Simulation summary

Within SevenNet-0 (machine-learned potential), WMo3N4 (C2/m) (-1% uniaxial strain along [001]) is found to have an energy difference ΔE with respect to the unstrained lattice of 0.939 meV per atom and a uniaxial stress (tension positive) of -2.948 GPa.

Nd2FeCoO6 (neodymium iron cobalt oxide) (No. 123) (pressure: 15 GPa) was studied in revTPSS (remark: doubtful: the cells may be in different spin or electronic states, so their differences needn't come from the stated change), where its magnetic moment per atom equals 0.9 μB/atom.